1. Cs₄BiSbO₅ (Cm, #8): LAK (remark: doubtful) reciprocal of the direction-averaged inverse hole effective mass 2.987 m_0
2. AsSe₂ (C2, #5), freestanding sheet, 2 layers thick: LDA reciprocal of the direction-averaged inverse hole effective mass 0.403 m_0
3. AgCd₂GaSe₄ (I-42m, #121): r2SCAN+rVV10 reciprocal of the direction-averaged inverse hole effective mass 0.268 m_0
4. SnC₆Si (I-4, #82): TASK reciprocal of the direction-averaged inverse hole effective mass 0.372 m_0, median optical transition energy E_med 7.721 eV
5. HgPbSSe (P2/m, #10): PBEsol reciprocal of the direction-averaged inverse hole effective mass 0.664 m_0
6. Sr₄SSe₃ (P2/c, #13): PBEsol reciprocal of the direction-averaged inverse hole effective mass 0.427 m_0, isotropic shear modulus μ (Hill approximation) 30.44 GPa, Hill Young's modulus E_H 75.16 GPa, ν_VRH 0.234, longitudinal sound velocity v_l (polycrystalline) 4.444 km/s
7. MgZn2HgSTe3 (Pm): PBEsol (remark: doubtful: the gap is so narrow that the bands may be inverted) reciprocal of the direction-averaged inverse hole effective mass 0.152 m_0
8. AlGa₃Se₂S₂Te₂ (P1, #1): r2SCAN (remark: doubtful) reciprocal of the direction-averaged inverse hole effective mass 1.766 m_0
9. PbSbO₂I (Cmcm, #63): MS0 (remark: doubtful) reciprocal of the direction-averaged inverse hole effective mass 0.991 m_0
10. CaGaI₃ (C2/m, #12): LDA reciprocal of the direction-averaged inverse hole effective mass 1.026 m_0
11. Cd4ZnSeTe4 (R3m): vdW-DF3-opt2 (remark: doubtful: the gap is so narrow that the bands may be inverted) reciprocal of the direction-averaged inverse hole effective mass 0.107 m_0
12. Ga4SiGeTe2 (I-4): LDA reciprocal of the direction-averaged inverse hole effective mass 0.072 m_0
13. SnPt₂O₆ (C2/m, #12): r2SCAN+D3(BJ)-ATM (remark: doubtful) reciprocal of the direction-averaged inverse hole effective mass 2.315 m_0
14. SnB₂O₃F₂ (P31m, #157): optB86b-vdW reciprocal of the direction-averaged inverse hole effective mass 1.540 m_0
15. TeAsCl (P63mc), sheet, 1 layer: mBEEF reciprocal of the direction-averaged inverse hole effective mass 0.905 m_0
16. Zn₅Se₃Te₂ (R3m, #160): r2SCAN reciprocal of the direction-averaged inverse hole effective mass 0.296 m_0